Relaxed structures from a DFT study of an α-In2Se3-type monolayer of Al2SSe2 (Se-Al-S-Al-Se from the bottom)

They can include metastable forms, forms that only their symmetry keeps from distorting, and reference structures, such as a clean host or a free molecule. Many lattices were held, and may come from another functional.

A free-standing sheet (2 Al, 1 S and 2 Se atoms), relaxed in r2SCAN+rVV10:
5
Lattice="3.2043 -1.85 0 3.2043 1.85 0 0 0 21" pbc="T T F"
Se 5.127 0 7.641
Al 0.854 0 8.835
S 2.991 0 10.5
Al 5.127 0 12.165
Se 0.854 0 13.359

A free-standing sheet (2 Al, 1 S and 2 Se atoms), relaxed in r2SCAN+rVV10:
5
Lattice="3.2043 -1.85 0 3.2043 1.85 0 0 0 21" pbc="T T F"
Se 0 0 7.452
Al 2.137 0 8.585
S 2.136 0 10.756
Al 4.272 0 12.244
Se 0 0 13.463

A free-standing sheet (2 Al, 1 S and 2 Se atoms), relaxed in r2SCAN+rVV10:
5
Lattice="3.2043 -1.85 0 3.2043 1.85 0 0 0 21" pbc="T T F"
Se 2.563 0 7.491
Al 4.7 0 8.624
S 4.7 0 10.796
Al 2.563 0 12.291
Se 0.427 0 13.508

A free-standing sheet (2 Al, 1 S and 2 Se atoms), relaxed in r2SCAN+rVV10 with the lattice free:
5
Lattice="3.12 -1.8013 0 3.12 1.8013 0 0 0 21" pbc="T T F"
Se 4.992 0 7.598
Al 0.832 0 8.833
S 2.912 0 10.5
Al 4.992 0 12.167
Se 0.832 0 13.402

A free-standing sheet (2 Al, 1 S and 2 Se atoms), relaxed in r2SCAN+rVV10 with the lattice free:
5
Lattice="3.2438 -1.8728 0 3.1575 1.7234 0 0 0 21" pbc="T T F"
Se 5.166 -0.233 7.579
Al 0.904 -0.224 8.798
S 2.568 0.172 10.5
Al 5.323 -0.062 12.202
Se 0.974 -0.002 13.421

A free-standing sheet (2 Al, 1 S and 2 Se atoms), relaxed in r2SCAN+rVV10 with the lattice free:
5
Lattice="3.2121 -1.8545 0 3.2486 1.9178 0 0 0 21" pbc="T T F"
Se 2.448 -1.313 7.433
Al 1.391 0.578 8.561
S 2.402 0.383 10.5
Al 4.94 -0.693 12.439
Se 3.894 1.192 13.567

A free-standing sheet (2 Al, 1 S and 2 Se atoms), relaxed in r2SCAN+rVV10 with the lattice free:
5
Lattice="3.2044 -1.85 0 3.2044 1.85 0 0 0 21" pbc="T T F"
Se 0 0 7.452
Al 2.136 0 8.585
S 2.136 0 10.756
Al 4.272 0 12.244
Se 0 0 13.463

A free-standing sheet (2 Al, 1 S and 2 Se atoms), relaxed in r2SCAN+rVV10 with the lattice free:
5
Lattice="3.204 -1.8498 0 3.204 1.8498 0 0 0 21" pbc="T T F"
Se 2.563 0 7.491
Al 4.699 0 8.624
S 4.699 0 10.796
Al 2.563 0 12.292
Se 0.427 0 13.509

A free-standing sheet (2 Al, 1 S and 2 Se atoms), relaxed in r2SCAN+rVV10:
5
Lattice="3.2043 -1.85 0 3.2043 1.85 0 0 0 21" pbc="T T F"
Se 5.353 0.158 7.549
Al 1.091 0.122 8.727
S 2.539 0.261 10.5
Al 5.139 -0.266 12.273
Se 0.831 -0.275 13.451

A free-standing sheet (2 Al, 1 S and 2 Se atoms), relaxed in r2SCAN+rVV10:
5
Lattice="3.2043 -1.85 0 3.2043 1.85 0 0 0 21" pbc="T T F"
Se 5.559 0.43 7.45
Al 1.286 0.425 8.608
S 2.434 0.321 10.5
Al 4.975 -0.586 12.392
Se 3.903 1.261 13.55

A free-standing sheet (2 Al, 1 S and 2 Se atoms), relaxed in r2SCAN+rVV10 while held at one point of the path of reversal:
5
Lattice="3.2043 -1.85 0 3.2043 1.85 0 0 0 21" pbc="T T F"
Se 5.544 0.41 7.462
Al 1.273 0.404 8.622
S 2.442 0.316 10.505
Al 4.986 -0.564 12.389
Se 3.912 1.283 13.548

A free-standing sheet (2 Al, 1 S and 2 Se atoms), relaxed in r2SCAN:
5
Lattice="3.2147 -1.856 0 3.2147 1.856 0 0 0 21" pbc="T T F"
Se 5.144 0 7.643
Al 0.857 0 8.832
S 3 0 10.5
Al 5.144 0 12.168
Se 0.857 0 13.357

A free-standing sheet (2 Al, 1 S and 2 Se atoms), relaxed in r2SCAN:
5
Lattice="3.2147 -1.856 0 3.2147 1.856 0 0 0 21" pbc="T T F"
Se 0 0 7.456
Al 2.144 0 8.583
S 2.143 0 10.755
Al 4.286 0 12.246
Se 0 0 13.46

A free-standing sheet (2 Al, 1 S and 2 Se atoms), relaxed in r2SCAN:
5
Lattice="3.2147 -1.856 0 3.2147 1.856 0 0 0 21" pbc="T T F"
Se 2.572 0 7.494
Al 4.715 0 8.622
S 4.715 0 10.796
Al 2.572 0 12.294
Se 0.429 0 13.505

A free-standing sheet (2 Al, 1 S and 2 Se atoms), relaxed in r2SCAN with the lattice free:
5
Lattice="3.1284 -1.8062 0 3.1284 1.8062 0 0 0 21" pbc="T T F"
Se 5.005 0 7.6
Al 0.834 0 8.83
S 2.92 0 10.5
Al 5.005 0 12.17
Se 0.834 0 13.4

A free-standing sheet (2 Al, 1 S and 2 Se atoms), relaxed in r2SCAN with the lattice free:
5
Lattice="3.2544 -1.8789 0 3.1673 1.728 0 0 0 21" pbc="T T F"
Se 5.188 -0.228 7.579
Al 0.914 -0.219 8.794
S 2.57 0.176 10.5
Al 5.338 -0.071 12.206
Se 0.975 -0.01 13.421

A free-standing sheet (2 Al, 1 S and 2 Se atoms), relaxed in r2SCAN with the lattice free:
5
Lattice="3.2343 -1.8673 0 3.2669 1.9237 0 0 0 21" pbc="T T F"
Se 2.51 -1.271 7.42
Al 1.441 0.632 8.536
S 2.376 0.406 10.5
Al 4.947 -0.764 12.464
Se 3.896 1.129 13.58

A free-standing sheet (2 Al, 1 S and 2 Se atoms), relaxed in r2SCAN with the lattice free:
5
Lattice="3.215 -1.8559 0 3.215 1.8559 0 0 0 21" pbc="T T F"
Se 6.429 0 7.456
Al 2.142 0 8.583
S 2.144 0 10.756
Al 4.288 0 12.246
Se 0.001 0 13.46

A free-standing sheet (2 Al, 1 S and 2 Se atoms), relaxed in r2SCAN with the lattice free:
5
Lattice="3.2143 -1.8558 0 3.2143 1.8558 0 0 0 21" pbc="T T F"
Se 2.571 0 7.494
Al 4.714 0 8.622
S 4.714 0 10.796
Al 2.571 0 12.294
Se 0.429 0 13.506

A free-standing sheet (2 Al, 1 S and 2 Se atoms), relaxed in r2SCAN:
5
Lattice="3.2147 -1.856 0 3.2147 1.856 0 0 0 21" pbc="T T F"
Se 2.452 -1.313 7.412
Al 1.375 0.546 8.559
S 2.381 0.357 10.5
Al 4.93 -0.722 12.441
Se 3.863 1.131 13.588

A free-standing sheet (2 Al, 1 S and 2 Se atoms), relaxed in r2SCAN while held at one point of the path of reversal:
5
Lattice="3.2147 -1.856 0 3.2147 1.856 0 0 0 21" pbc="T T F"
Se 2.452 -1.313 7.417
Al 1.375 0.547 8.564
S 2.382 0.357 10.505
Al 4.929 -0.722 12.446
Se 3.863 1.131 13.593

A free-standing sheet (2 Al, 1 S and 2 Se atoms), relaxed in PBEsol with the lattice free:
5
Lattice="3.1951 -1.8447 0 3.1951 1.8447 0 0 0 21" pbc="T T F"
Se 0 0 7.496
Al 2.13 0 8.655
S 2.13 0 10.839
Al 4.26 0 12.3
Se 0 0 13.54

A free-standing sheet (2 Al, 1 S and 2 Se atoms), relaxed in PBEsol:
5
Lattice="3.1951 -1.8447 0 3.1951 1.8447 0 0 0 21" pbc="T T F"
Se 5.112 0 7.638
Al 0.852 0 8.853
S 2.982 0 10.5
Al 5.112 0 12.147
Se 0.852 0 13.362

A free-standing sheet (2 Al, 1 S and 2 Se atoms), relaxed in PBEsol:
5
Lattice="3.1951 -1.8447 0 3.1951 1.8447 0 0 0 21" pbc="T T F"
Se 0.001 0 7.43
Al 2.131 0 8.589
S 2.13 0 10.772
Al 4.259 0 12.234
Se 6.389 0 13.474

A free-standing sheet (2 Al, 1 S and 2 Se atoms), relaxed in PBEsol:
5
Lattice="3.1951 -1.8447 0 3.1951 1.8447 0 0 0 21" pbc="T T F"
Se 2.556 0 7.476
Al 4.686 0 8.635
S 4.686 0 10.818
Al 2.556 0 12.286
Se 0.426 0 13.523

A free-standing sheet (2 Al, 1 S and 2 Se atoms), relaxed in PBEsol with the lattice free:
5
Lattice="3.109 -1.795 0 3.109 1.795 0 0 0 21" pbc="T T F"
Se 4.974 0 7.591
Al 0.829 0 8.847
S 2.902 0 10.5
Al 4.974 0 12.153
Se 0.829 0 13.409

A free-standing sheet (2 Al, 1 S and 2 Se atoms), relaxed in PBEsol with the lattice free:
5
Lattice="3.2221 -1.8603 0 3.1436 1.7243 0 0 0 21" pbc="T T F"
Se 5.134 -0.218 7.576
Al 0.891 -0.208 8.817
S 2.588 0.158 10.5
Al 5.278 -0.05 12.183
Se 0.964 0.001 13.424

A free-standing sheet (2 Al, 1 S and 2 Se atoms), relaxed in PBEsol with the lattice free:
5
Lattice="3.1908 -1.7912 0 3.1908 1.7912 0 0 0 21" pbc="T T F"
Se 5.242 0 7.568
Al 0.977 0 8.796
S 2.549 0 10.523
Al 5.227 0 12.184
Se 0.895 0 13.429

A free-standing sheet (2 Al, 1 S and 2 Se atoms), relaxed in PBEsol with the lattice free:
5
Lattice="3.1952 -1.8447 0 3.1952 1.8447 0 0 0 21" pbc="T T F"
Se 2.556 0 7.476
Al 4.686 0 8.635
S 4.686 0 10.818
Al 2.556 0 12.286
Se 0.426 0 13.523

A free-standing sheet (2 Al, 1 S and 2 Se atoms), relaxed in PBEsol:
5
Lattice="3.1951 -1.8447 0 3.1951 1.8447 0 0 0 21" pbc="T T F"
Se 5.218 0.002 7.594
Al 0.968 -0.046 8.807
S 2.612 0.214 10.5
Al 5.21 -0.077 12.193
Se 0.903 -0.092 13.406

A free-standing sheet (2 Al, 1 S and 2 Se atoms), relaxed in PBEsol while held at one point of the path of reversal:
5
Lattice="3.1951 -1.8447 0 3.1951 1.8447 0 0 0 21" pbc="T T F"
Se 5.215 -0.017 7.597
Al 0.969 -0.077 8.819
S 2.664 0.289 10.496
Al 5.176 -0.094 12.204
Se 0.886 -0.101 13.409

A free-standing sheet (2 Al, 1 S and 2 Se atoms), relaxed in LDA with the lattice free:
5
Lattice="3.1722 -1.8315 0 3.1722 1.8315 0 0 0 21" pbc="T T F"
Se 0 0 7.515
Al 2.115 0 8.666
S 2.115 0 10.838
Al 4.23 0 12.289
Se 0 0 13.523

A free-standing sheet (2 Al, 1 S and 2 Se atoms), relaxed in LDA:
5
Lattice="3.1722 -1.8315 0 3.1722 1.8315 0 0 0 21" pbc="T T F"
Se 5.076 0 7.655
Al 0.846 0 8.862
S 2.961 0 10.5
Al 5.076 0 12.138
Se 0.846 0 13.345

A free-standing sheet (2 Al, 1 S and 2 Se atoms), relaxed in LDA:
5
Lattice="3.1722 -1.8315 0 3.1722 1.8315 0 0 0 21" pbc="T T F"
Se 0.001 0 7.449
Al 2.116 0 8.6
S 2.115 0 10.772
Al 4.229 0 12.223
Se 6.343 0 13.457

A free-standing sheet (2 Al, 1 S and 2 Se atoms), relaxed in LDA:
5
Lattice="3.1722 -1.8315 0 3.1722 1.8315 0 0 0 21" pbc="T T F"
Se 2.538 0 7.494
Al 4.653 0 8.645
S 4.653 0 10.817
Al 2.538 0 12.275
Se 0.423 0 13.505

A free-standing sheet (2 Al, 1 S and 2 Se atoms), relaxed in LDA with the lattice free:
5
Lattice="3.0888 -1.7833 0 3.0888 1.7833 0 0 0 21" pbc="T T F"
Se 4.942 0 7.608
Al 0.824 0 8.857
S 2.883 0 10.5
Al 4.942 0 12.143
Se 0.824 0 13.392

A free-standing sheet (2 Al, 1 S and 2 Se atoms), relaxed in LDA with the lattice free:
5
Lattice="3.2014 -1.8483 0 3.1229 1.7123 0 0 0 21" pbc="T T F"
Se 5.098 -0.22 7.595
Al 0.882 -0.21 8.827
S 2.572 0.155 10.5
Al 5.245 -0.047 12.173
Se 0.959 0.004 13.405

A free-standing sheet (2 Al, 1 S and 2 Se atoms), relaxed in LDA with the lattice free:
5
Lattice="3.1692 -1.7783 0 3.1692 1.7783 0 0 0 21" pbc="T T F"
Se 5.193 0 7.589
Al 0.955 0 8.81
S 2.539 0 10.519
Al 5.203 0 12.173
Se 0.9 0 13.409

A free-standing sheet (2 Al, 1 S and 2 Se atoms), relaxed in LDA with the lattice free:
5
Lattice="3.1724 -1.8316 0 3.1724 1.8316 0 0 0 21" pbc="T T F"
Se 2.538 0 7.494
Al 4.653 0 8.645
S 4.653 0 10.817
Al 2.538 0 12.275
Se 0.423 0 13.505

A free-standing sheet (2 Al, 1 S and 2 Se atoms), relaxed in LDA:
5
Lattice="3.1722 -1.8315 0 3.1722 1.8315 0 0 0 21" pbc="T T F"
Se 5.173 -0.008 7.614
Al 0.954 -0.055 8.819
S 2.598 0.209 10.5
Al 5.177 -0.066 12.181
Se 0.902 -0.08 13.386

A free-standing sheet (2 Al, 1 S and 2 Se atoms), relaxed in LDA while held at one point of the path of reversal:
5
Lattice="3.1722 -1.8315 0 3.1722 1.8315 0 0 0 21" pbc="T T F"
Se 5.174 -0.021 7.616
Al 0.959 -0.079 8.83
S 2.653 0.287 10.496
Al 5.138 -0.09 12.193
Se 0.879 -0.096 13.39
